Calculations on lutetium oxide bromide (P4/nmm, no. 129) with r2SCAN+rVV10 yield a density ρ of 7.74 g/cm^3 and a cohesive energy per atom of 6.15 eV/atom.

With r²SCAN, we obtain for NaSn2P2 (R-3m) a density ρ of 4.44 g/cm^3, a decomposition energy (negative if stable) of -17 meV/atom and a total density of states (TDOS) at EF of 0.26 per eV per atom.

With PBEsol, we obtain for LaMg₂Ga₂ (I4/mmm, no. 139) a density ρ of 4.86 g/cm^3 and a total density of states (TDOS) at EF of 0.36 per eV per atom.

Calculations on Hf₃HgB₄ (R3̄m, no. 166) with r²SCAN yield a density ρ of 12.72 g/cm^3, a decomposition energy (negative if stable) of -5 meV/atom, a cohesive energy per atom of 6.38 eV/atom and a total density of states (TDOS) at EF of 0.29 per eV per atom.

With r2SCAN+rVV10, we obtain for Sr4SnS5 (I4/m) a density ρ of 3.91 g/cm^3, a decomposition energy (negative if stable) of 31 meV/atom and a cohesive energy per atom of 4.73 eV/atom.

With r²SCAN, we obtain for CaIrB (P2₁3, no. 198) a density ρ of 8.17 g/cm^3, a decomposition energy (negative if stable) of 125 meV/atom, a cohesive energy per atom of 5.66 eV/atom and a total density of states (TDOS) at EF of 0.29 per eV per atom.

Calculations on ordered ZnTe₀.₂₅S₀.₇₅ (I4̄2m, no. 121) (ISPIN = 1) with r²SCAN yield a density ρ of 4.67 g/cm^3 and a cohesive energy per atom of 2.96 eV/atom.

With r²SCAN, we obtain for Sr₂C₂I (C2/m, no. 12) a density ρ of 4.22 g/cm^3, a cohesive energy per atom of 4.77 eV/atom and a total density of states (TDOS) at EF of 0.193 per eV per atom.